compound; case; method; remark; result
regular Si-Si bond near the Si4O5N2/Si(001) interface; 0.1 Å into the amorphous Si4O5N2 from interface 2, total charge 0, reaction: among the atoms of Si-Si + H2O, a step that breaks Si-Si and O-H and forms Si-H, Si-O and Si-H; RPBE; "one path at one site in one model; a more direct path may be much lower; not checked against measurements"; "ΔE‡ (forward) 1.88 eV; backward barrier 0.59 eV"
amorphous oxide with a metal composition of In:Ga:Zn = 5:1:3; "O atom (neighbours Ga at 1.89 Å (which has 5 O), In at 2.11 Å (4 O), In at 2.42 Å (6 O), In at 2.61 Å (6 O); 2.82 Å from the defect) at an O vacancy holding one H (charge -1; as H on metal; the missing O was bonded to 2 In, 1 Ga and 1 Zn; nearest metals In at 1.8 Å, In at 1.9 Å, In at 2.7 Å, In at 3.3 Å and Ga at 3.6 Å)"; HSE06 ΔSCF on r2SCAN geometries; "not checked against measurements; a learned potential made the glass; it may ionize in a larger cell; metals trap two of the electrons, and in HSE06 such forms are almost never as stable as charge +1; without the cell's charged background, about 0.2 eV higher per unit of positive charge"; XPS chemical shift ΔE_b of the O 1s level relative to its mean in the defect-free film -1.12 eV
β-Si3N4(0001) slab terminated by 6.0 NH2 and 6.0 NH per square nanometer of surface; "Ta atom (in Cl4H5HfN3Ta; bonded to 2 N and 4 Cl) of the adsorbed product of the step Hf-N-H* + TaCl5 → Hf-N-TaCl4* + HCl (earlier: HfCl4 binds at N-H and loses Cl as HCl, then NH3 replaces the grafted group's Cl with NH2, releasing HCl (three times)), coverage 0.67 per nm²"; HSE06 ΔSCF on r2SCAN+rVV10 geometries; "its lab check passed, but had no case like this; its calibration, in a metal, may not carry over; the product may have lower forms; less sure for a transition metal in a compound"; Ta 4f7/2 BE (vs. E_vac of the adsorbate-free surface, one-point calibration to experiment) 29.42 eV
InGaZnO4 in the amorphous state; Ga atom (bonded to 4 O at 1.83 to 1.93 Å) (the higher in coupling of 2 such), defect-free, quenched sample 3; r2SCAN with semicore states; "such values missed their lab check; a learned potential made the glass"; ⁷¹Ga C_Q 17.8 MHz
amorphous In-Ga-Zn oxide (In:Ga:Zn = 2:1:2); "O atom (bonded to 3 In; 3.22 Å from the defect) at an O vacancy (charge 0; the missing O was bonded to 1 In and 2 Ga; nearest metals Ga at 1.2 Å, In at 1.9 Å, Ga at 2.1 Å, Ga at 3.3 Å and Zn at 3.4 Å)"; DFT (r2SCAN); "not checked against measurements; a learned potential made the glass; it may ionize in a larger cell; with the core hole its sign may differ"; "O 1s binding energy shift in the initial-state approximation, relative to the O mean in the pristine film -0.70 eV; defect-induced initial-state shift in the O 1s binding energy of the same atom -0.13 eV"
YF3(010); reaction Y* + 3 F* + Sn(acac)2(g) → Y vacancy + YF2(acac)(g) + SnF(acac)(g) at a top Y atom (originally bonded to 8 F), 1.66 nm² cell; HSE06-D3(BJ)//r2SCAN+rVV10; r2SCAN+rVV10 missed its lab check on which materials etch; overall reaction energy per removed atom 4.88 eV
CoCp2 adsorbed on amorphous Al2O3 with 7.2 OH per nm²; coverage 0.90 per nm², intact; r2SCAN+rVV10; "one small patch, and a learned potential made the glass; the surface is metastable, as it has a lower form"; "net Bader charge of the adsorbate 0.02 e; change in vacuum level on adsorption -0.19 eV; absolute Hirshfeld spin moment of the adsorbate 1.00 μ_B"
gaseous ZrC8H24N4 in the saturated vapor over solid Zr2(NMe2)8; molecular crystal, space group C2/c, 2 formula units per primitive cell, hypothetical packing copied from the Hf analogue; r2SCAN-D4//rev-vdW-DF2; "the same calculation in rev-vdW-DF2 missed its lab check on differences between like compounds; melting and decomposition are ignored; this method overstates metal-organics' vapor pressures, on average over tenfold; a very soft mode may overstate the entropy and pressure"; mol. frac. at temp. where VP is 1 Torr 1
gas-phase reaction N(CH3)3 → CH3N(CH2)CH3 + H; -; ωB97M-V//PBE0-D3(BJ); not checked against measurements; ΔH_r(T = 298 K) 382.5 kJ/mol
a-HfO2 with OH coverage of 6.7 nm⁻²; "surface Hf atom (bonded to 6 O, and to O of the adsorbate; 3.7 Å below the adsorbate-free surface's top heavy atom) beside reacted HCHO (turned into CH3O2 (with OH from the slab, on Hf)), coverage 0.84 per nm²"; r2SCAN+rVV10; "one small patch, and a learned potential made the glass; other products may be lower"; "length of the shortest hafnium–oxygen bond 2.08 Å; maximum Hf–O bond length 2.27 Å; hafnium–oxygen bond distance to the adsorbate 2.22 Å"
the reaction cyclo[CH2CHCHCHCHCH]* → C6H6* + H* on N/Ti-terminated TiN(100); -; rev-vdW-DF2; not checked against measurements; ΔE_r (each adsorbed species calculated separately) 0.23 eV
gas-phase EI fragmentation pathway FeCl(CO) + e⁻ → [FeCl]⁺ + CO + 2e⁻; -; CCSD(T)//ωB97X-D3(BJ); not checked against measurements; thermodynamic energy threshold E_thr at 0 K 9.57 eV
reaction SiH3CH3* → CH3* + SiH3* on Si-terminated IrSi(011) (axes b < a < c) precovered with 3.2 (Cp) per nm²; 1.57 nm² cell; r2SCAN+rVV10//rev-vdW-DF2; "the same calculation in rev-vdW-DF2 missed its lab check on clean surfaces' barriers; only an estimate, as no saddle converged; the clean surface's cell may differ in width; it binds differently on the clean surface"; TS energy shift, covered minus clean surface, gas-referenced 0.44 eV
an isolated pair of neutral B and Pd atoms; lowest electronic state found, positive if the Pd end is positive; scalar-relativistic r2SCAN; -; net electric dipole at a pair distance of 1.5 Å 0.78 D
monoclinic (P21/c) Hf0.5Zr0.5O2 with Si on 6.25% of the cation sites; clamped to the polar phase's (111) plane at -1% biaxial strain, in its own lowest orientation, one quasi-random Hf15Zr15Si2O64 cell; r2SCAN+rVV10; "not checked against measurements; the monoclinic phase is strongly distorted"; "shortest pseudocubic lattice parameter 5.027 Å; pseudocubic lattice parameter b_pc, with a_pc ≤ b_pc ≤ c_pc 5.157 Å; pseudocubic long-axis length 5.379 Å"
ligand exchange [Ce(H2O)8]³⁺ + F⁻ → [CeF(H2O)7]²⁺ + H2O in water; -; ωB97M-V/C-PCM//B3LYP-D4 with no outer waters; the same calculation in ωB97M-V/SMD missed its lab check; log stability constant (log₁₀ K) at 25 °C 24.5
h-boron nitride; silicon on the boron site (Si(B)), with the pure elements as reservoirs; hybrid DFT (HSE06); not checked against measurements; "formation energy ΔE_f with the Fermi level at the center of the bandgap 2.91 eV; defect charge state q (E_F at midgap) 1 e; E_f(q = +1, E_F = E_VBM) 0.15 eV; E_f(q = 0, E_F = E_VBM) 3.82 eV; E_f(q = -1, E_F = E_VBM) 7.50 eV"
clean Ru(0001) surface; "H2O adsorbed on a full inhibitor layer of aniline (bound by aniline → C6H6N* + ½ H2; 1.9 per nm²), 1.57 nm² cell"; r2SCAN+rVV10; -; "change in surface dipole moment per simulation cell upon adsorption (positive when its positive end faces outward) 0.10 e Å; work function change upon adsorption -0.11 eV; ΔZPE for adsorption 0.09 eV; adsorption entropy from harmonic vibrational frequencies at 250 °C and 1 bar -159 J/(mol K)"
CH3C(CH2)(CH3)N adsorbed on Si-terminated tetragonal MoSi2(112) precovered with 7.3 N per nm²; 1.24 nm² cell; r2SCAN+rVV10//rev-vdW-DF2; "the same calculation in rev-vdW-DF2 missed its lab check on clean surfaces; the surface itself rearranges; the layer rearranges into a higher form than its reference, and a lower one may exist; the layer has a lower arrangement that the search missed; may include a further rebuilding of the surface"; "ΔE_form with CH4, NH3 and H2 gases as the energy reference 1.93 eV; change in adsorption energy relative to the clean surface (positive = weaker binding) -0.23 eV"
gas-phase reaction [ZnH(OtBu)]2 → 2 ZnH(OtBu); -; a collision-limit estimate on PBE0-D3(BJ); not checked against measurements; "log₁₀ of the upper-bound high-pressure-limit rate coefficient in s⁻¹ at 200 °C 1.1; log₁₀ of the upper-bound high-pressure-limit rate coefficient in s⁻¹ at 300 °C 4.3; log₁₀ of the upper-bound high-pressure-limit rate coefficient in s⁻¹ at 400 °C 6.5"
interstitial Cu in amorphous HfSiO4; charge +1, mean over cells; RPA on r2SCAN's orbitals; "not checked against measurements; a learned potential made the glass; from 1 of 3 cells"; change in the 10 Å migration barrier from the lowest site, relative to r2SCAN 0.03 eV
reaction of Hf(OH)3(OHf(OH)3) with HF in water to yield HfF(OH)3 and Hf(OH)4; undissociated molecules at 1 mol/L in pure water, no explicit solvent; DLPNO-CCSD(T)/CBS//B3LYP-D4 plus ωB97M-V/SMD solvation; "checked against only a few measurements; the continuum hydrates HF too weakly"; ΔG of reaction (25 °C) -40.8 kJ/mol
reaction Co(cyclo[CCHCHCHCH])* → Co* + cyclo[CCHCHCHCH]* on Co/Si-terminated CoSi(100) precovered with 15.4 Si per nm²; 1.17 nm² cell; rev-vdW-DF2; "this method puts whole depositions too far uphill; the surface itself rearranges; the layer rearranges into a higher form than its reference, and a lower one may exist"; ΔE_r (each adsorbed species calculated separately) -0.50 eV
single Mo adatom on the Co_0.75Ir_0.25 top layer of Co(0001); -; r2SCAN+rVV10; "not checked against measurements; functionals disagree on its spin; the added element's arrangement is assumed"; minimum activation energy for surface diffusion by hopping 0.247 eV